First-principles data

the reaction Al(CH3)2F* → Al(CH3)F* + CH3* on Rh(100) / r2SCAN+rVV10//rev-vdW-DF2 (remark: the same calculation in rev-vdW-DF2 missed its lab check; no saddle, as the path falls straight to the products; a reactant or product has no intact minimum) / E_a,app along the proposed path (gas-phase reactant as reference) -1.45 eV